First-principles data

According to r2SCAN+rVV10, the ligand transfer F* + SiCl2(CH3)2 → Cl* + SiFCl(CH3)2, which hands Cl to a top Sn atom (originally bonded to 6 F) on (001) surface of SnF₄ (1.65 nm² slab cell) has a d_Cl-Sn (new bond, product) of 2.27 Å. According to transition-state theory on optB88-vdW//r2SCAN+rVV10 (no better than guessing on published processes), the initial uptake of AlCl3 after the inhibitor (dimethylamino)trimethylsilane (100 Pa; a full layer wherever it stays) on bare Cu(111) vs. methylated a-SiO₂ as a SiOCH model (2.8 nm⁻² Si-CH₃, 1.4 nm⁻² OH) (p_precursor = 10 Pa) (remark: r2SCAN+rVV10 missed its lab check on sticking probabilities; first steps on ideal surfaces, not a film's selectivity; one patch of a glass that a learned potential made; the limits are for a further step that takes 1 s or no time; the slab may have a lower form; this approach missed its lab check on selectivity; uptake on Cu(111) may be too high) has a log10 uptake-rate ratio, Cu(111) over SiOCH, at 150 °C (lower bound) of -3.8, a log10 uptake-rate ratio, Cu(111) over SiOCH, at 250 °C (lower bound) of 0.1, a log10 uptake-rate ratio, Cu(111) over SiOCH, at 350 °C (lower bound) of -1.6, an orders of magnitude by which uptake on Cu(111) is faster than on SiOCH at 150 °C, upper limit of 6.5, an orders of magnitude by which uptake on Cu(111) is faster than on SiOCH at 250 °C, upper limit of 6.2 and an orders of magnitude by which uptake on Cu(111) is faster than on SiOCH at 350 °C, upper limit of 6.0.